Simulation summary

compound & space group & system & method & result \\
\hline
barium zinc fluoride & Cmc2₁, #36 & - & r2SCAN meta-GGA & net spin moment 0.00 μB/atom \\
AlRhO₃ & P6₃/mmc, #194 & - & TASK & calculated TASK band gap indirectness (E_dir − Eg) 0.13 eV \\
V4C3Te & P63/mmc & - & r2SCAN meta-GGA & formation energy per atom -0.36 eV/atom \\
Al₂Si₉C₉O₄ & P3m1, #156 & - & r2SCAN+rVV10 & density 3.33 g/cm3; ΔE vs. competing phases 94 meV/atom; cohesive energy 6.51 eV/atom \\
Ni9IrGe2 & Cmmm & - & r2SCAN meta-GGA & density 10.63 g/cm3; ΔE vs. competing phases 52 meV/atom; cohesive energy 4.84 eV/atom; density of states at the Fermi level 1.08 per eV per atom \\
LiLa₂YTa₂O₈F₄ & P2/c, #13 & - & HSE06 hybrid DFT & calculated direct band gap 6.08 eV \\
Ca₈Ga₁₂O₂₅(O₂) & Cmm2, #35 & (3 1 0) face & r2SCAN meta-GGA & surface energy 1.22 J/m2 \\
RhVO4 & I41md & - & r2SCAN meta-GGA & volume 10.1 Å3/atom \\